Simulation summary

With HSE06, we obtain for Ag substituting for Li in LiH2AsOF6 (Imma) (1 in 4) a substitution energy of 3.9 eV.

Calculations on C_P (site 4 of 4) in In2Ga3P4Sb (#8) (on 1 of 12 sublattice sites) with r2SCAN yield a substitution energy of 3.0 eV.

Calculations on Si substituting for As in LiFeAs2O7 (C2) (1 in 6) with PBEsol yield a substitution energy of -3.8 eV.

Calculations on I_Se (site 1 of 2) in Pb4SSe3 (#65) (on 1 of 12 sublattice sites) with PBEsol (remark: doubtful) yield a substitution energy of 0.5 eV.

Calculations on Ni_Ti in C54 titanium disilicide (on 1 of 12 sublattice sites) with r2SCAN yield a substitution energy of 2.3 eV.

With r2SCAN, we obtain for Pd_Cd in Cd2GeAs4 (#62) (on 1 of 8 sublattice sites) a substitution energy of 0.4 eV.

Calculations on Pb substituting for Cu in PtCu3 (Pm-3m) (1 in 24) with r2SCAN yield a substitution energy of 0.6 eV.

Calculations on Cr_Fe in Y2FeIr4P3 (#115) (on 1 of 4 sublattice sites) with N12 (remark: doubtful: it includes the strain energy of another functional's geometry) yield a substitution energy of 0.0 eV.